DFT results

diamond cubic Si (Fd-3m), Cd on Si's site, charge 0, spin 1, about C3v symmetry / DD-PBE0 on HSE06 geometries (remark: the ground state is unsure) / net unpaired spin on all cadmium atoms combined: 0.22 electrons / net unpaired spin on all silicon atoms combined: 1.78 electrons